Compound, Space group, Case, Method, Remark, Result
NiAu₂Zn, P4mm, -, PBEsol, -, N(E) within ~0.2 eV of EF 0.387 states/eV per atom; mean magnitude of the group velocity on the Fermi surface 6.484 10⁵ m/s; isotropic shear modulus μ (Hill approximation) 31.39 GPa; E_Hill 88.63 GPa; elastic constant C11 206.7 GPa; elastic constant C12 151.2 GPa
Mg₃SnSTe₂Se, Cm, -, MN15, -, threshold energy for strong absorption (10 per micrometer) 3.588 eV; power reflection coefficient at 589 nm 23.77 %; optical constant n at 589 nm 2.903; k at 589 nm 0.000; optical constant n at 193 nm 2.391; k at 193 nm 2.455
YVGe(100) surface, P4/nmm, thickness t = 9.6 Å, r2SCAN, doubtful, computed bandgap energy 0.00 eV
LiAg₂BiCl₆, R3, "neutral Bi antisite on the Ag site (site 2 of 2), vs. pure elements, 30 atoms/cell", rVV10, doubtful: it includes the strain energy of another functional's geometry, E_f 0.74 eV
Ga₂Al₄N₃As₃, P3m1, "substitutional Si on the Al site (next to 4 As), substituted fraction x = 1/12", r2SCAN, -, cell parameter a 3.561 Å; lattice parameter c 17.69 Å; avg. dopant–NN distance (4 neighbors) 2.294 Å; ΔV_atom/V_atom -0.116 %
Ba2Mg4Sn3Ge, P-4m2, "neutral Sn vacancy (5-fold site), 30-atom cell", SOGGA, -, N(E) within ~0.4 eV of EF 0.239 states/eV per atom
Ti₂Al(101̄0) surface, P6₃/mmc, thickness t = 11.7 Å, HSE12s, -, N(E) within ~0.2 eV of EF 0.712 states/eV per atom
Ba₂Cu₂SSe₂, C2/m, "neutral Se monovacancy, 28-atom simulation cell", HSE06, -, computed largest eigenvalue gap in the neighborhood of the Fermi level 1.234 eV; computed gap between the highest occupied and lowest unoccupied levels 1.234 eV